DFT results

SrSc34O5N30 in I4/m
functional: DFT-r2SCAN
computed band gap Eg: 0.00 eV